Computed values

compound & space group & case & functional & remark & result \\
\hline
cadmium zinc tin telluride (Cd$_3$Zn$_8$SnTe$_{12}$) & P1 & - & r2SCAN & - & electron effective mass in the lightest direction 0.13 mₑ; largest principal value of the conduction-band effective mass tensor 0.22 mₑ; CB to CB+1 separation ΔE at the CBM k-point 0.70 eV; closest approach in energy of the next band to the lowest conduction band in the vicinity of the CBM 0.59 eV; splitting between the spin-up and spin-down conduction band minima 0.00 eV; effective hole mass m$_h$* along the direction of smallest mass 0.23 mₑ \\
rubidium thallium vanadium oxide (Rb$_2$Tl$_2$V$_2$O$_7$) & P$\bar{3}$m1 & - & r2SCAN+U & - & mass density 5.40 g/cm³; formation energy ΔE$_{cp}$ relative to the most competing phases -28 meV per atom \\
ordered In$_{0.5}$Ga$_{1.5}$O$_3$ & Cm & - & r2SCAN & - & mass density 6.10 g/cm³; formation energy ΔE$_{cp}$ relative to the most competing phases 23 meV per atom; cohesive energy per atom 4.77 eV atom⁻¹ \\
Cu2 Dy1 Ga2 & P4/nmm & - & r2SCAN & - & modulus of elasticity in shear 40 GPa; E 106 GPa \\
bismuth indium selenide (BiInSe$_3$) & R3m & - & r2SCAN & - & modulus of elasticity in shear 9 GPa; E 25 GPa \\
palladium boride (Pd$_7$B$_3$) & P6$_3$mc & (10$\bar{1}$0) facet & RPBE & on (10−10), next to B and Pd & ΔE‡(O$_2$* dissociation, RPBE) 0.017 eV; RPBE energy of O$_2$ fragments coadsorbed on neighboring sites -3.20 eV \\
B4C & Cm & Mn on B's site & the study of a defect (r2SCAN, against HSE06's band edges) & - & mid-gap defect formation energy in the most favourable chemical-potential limit 2.19 eV \\
sulvanite-type Cu$_3$TaTe$_4$(100) & - & - & the study of adsorption in HSE06 (starting from r2SCAN+rVV10's structures) & - & HSE06 ΔE$_{ads}$(O) 1.50 eV; HSE06 ΔE$_{ads}$(S) 0.62 eV; HSE06 adsorption energy difference ΔE_O* − ΔE_S* 0.88 eV \\
Cd3In2Se6 & R3 & - & r2SCAN & - & modulus of elasticity in shear 14 GPa; E 37 GPa \\
Sn2Sb2Te4S & P-3m1 & - & r2SCAN+rVV10 & - & bulk modulus B$_0$ 32 GPa \\
Pb2TeS & R-3m & (10-14) surface & r2SCAN & - & E$_{vac}$ − E$_{VBM}$ 4.68 eV \\
Ta-Mn-Pt compound TaMnPt$_2$ & P4/mmm & - & r2SCAN & - & average surface energy γ$_{avg}$ of the Wulff particle 2.14 J m-2; flatness of the Wulff construction 1.14; particle elongation (Gibbs–Wulff construction) 1; equilibrium morphology sphericity 0.93; ΔE$_f$ (5 nm particle) -0.455 eV atom⁻¹ \\